Simulation summary

- monoclinic HfO2, Sc_Hf–Sc_Hf center, charge -1, spin 1/2, about C1 symmetry, nucleus: O with 3 Hf at 2.04 to 2.18 Å, 2.71 Å from the atom with the most spin: DFT-HSE06 (remark: this charge is never the stable one) a_iso(¹⁷O) -10.8 MHz, ¹⁷O anisotropic HFCC A_aniso (A∥ = A_iso + 2A_aniso) -8.42 MHz, local spin population from Voronoi analysis 0.047 electrons, Ns↑ − Ns↓ in the atom's PAW sphere 0.002 electrons, site-projected net spin of p character (PAW sphere) 0.043 electrons
- alpha-Al2O3 [R-3c, no. 167], H_i–Zr_Al center, charge -1, spin 1/2, about C1 symmetry, nucleus: O with 4 Al at 1.85 to 1.99 Å, 3.21 Å from the atom with the most spin: PBEsol on HSE06 geometries a_iso(¹⁷O) -9.75 MHz, ¹⁷O anisotropic HFCC A_aniso (A∥ = A_iso + 2A_aniso) -0.92 MHz, ¹⁷O quadrupole coupling constant 2.20 MHz, local spin population from Voronoi analysis 0.016 electrons